Si3Ge:P (host space group P-4m2, [P] = 2.5×10²⁰ cm⁻³, 0.694% of Si sites), ordered alloy, periodic array of neutral dopants, site beside 4 Si, at the undoped r2SCAN lattice, site symmetry -42m, no spin-orbit coupling by LAK on r²SCAN geometries (remark: the same calculation in HSE06 missed its lab check; another form is close in energy, and other methods may prefer it; the sampled k-points may miss some valleys) => Fermi energy measured from the top of the valence band 1.151 eV, electron conductivity effective mass 0.449 mₑ, unscreened plasma energy ħω_p 0.878 eV
SiGe:Bi (F-43m, N_Bi = 8.7×10²⁰ cm⁻³, 3.7% of Si sites), periodically doped ordered alloy, neutral impurities, r2SCAN cell parameters from before doping, excluding SOC by HSE06 on r²SCAN geometries (remark: this method missed its lab check; the Fermi level is uncertain) => Fermi energy measured from the top of the valence band 1.296 eV
InGaZnO4 (space group R3m) with 6.25% Sn substitution on the In sublattice (7.7×10²⁰ cm⁻³), host crystal with unmixed Ga and Zn layers at its undoped r2SCAN lattice constants, regularly spaced neutral dopants, without spin-orbit effects by LAK on r²SCAN geometries (remark: the same calculation in HSE06 missed its lab check) => Fermi energy measured from the top of the valence band 2.865 eV, energy upshift ΔE of the fundamental absorption edge 0.896 eV, electron conductivity effective mass 0.399 mₑ, unscreened plasma energy ħω_p 1.63 eV
InGaZnO4 (space group R3m) with 4% Ti substitution on the Ga sublattice (4.9×10²⁰ cm⁻³), host crystal with unmixed Ga and Zn layers at its undoped r2SCAN lattice constants, regularly spaced neutral dopants, without spin-orbit effects by LAK on r²SCAN geometries (remark: the same calculation in HSE06 missed its lab check) => Fermi energy measured from the top of the valence band 2.773 eV, energy upshift ΔE of the fundamental absorption edge 0.797 eV, electron conductivity effective mass 0.366 mₑ, unscreened plasma energy ħω_p 1.36 eV
heavily arsenic-doped 3C-SiC (F-43m, doping concentration 1.8×10²¹ cm⁻³, 3.7% C-site substitution), periodic dopants in charge state q = 0, undoped lattice parameters from r2SCAN, w/o SOC by r²SCAN (remark: the same calculation in HSE06 missed its lab check) => Fermi energy measured from the top of the valence band 2.137 eV, electron conductivity effective mass 0.381 mₑ, unscreened plasma energy ħω_p 2.55 eV
Se-doped GaN (P63mc, 2.08% of N sites substituted, 9.2×10²⁰ cm⁻³), periodic dopants in charge state q = 0, undoped lattice parameters from r2SCAN, w/o SOC by r²SCAN (remark: the same calculation in HSE06 missed its lab check) => Fermi energy measured from the top of the valence band 3.478 eV, energy upshift ΔE of the fundamental absorption edge 1.309 eV, electron conductivity effective mass 0.425 mₑ, unscreened plasma energy ħω_p 1.72 eV
SiGe:Sb (F-43m, N_Sb = 3.7×10²⁰ cm⁻³, 1.56% of Si sites), periodically doped ordered alloy, neutral impurities, r2SCAN cell parameters from before doping, excluding SOC by LAK on r²SCAN geometries (remark: the same calculation in HSE06 missed its lab check) => Fermi energy measured from the top of the valence band 1.239 eV, electron conductivity effective mass 0.342 mₑ, unscreened plasma energy ħω_p 1.22 eV
Si:Bi (Fd-3m, [Bi] = 9.2×10²⁰ cm⁻³, 1.85% of Si sites), periodic dopants in charge state q = 0, undoped lattice parameters from r2SCAN, w/o SOC by TASK on r²SCAN geometries (remark: the same calculation in HSE06 missed its lab check) => Fermi energy measured from the top of the valence band 1.204 eV, electron conductivity effective mass 0.360 mₑ, unscreened plasma energy ħω_p 1.87 eV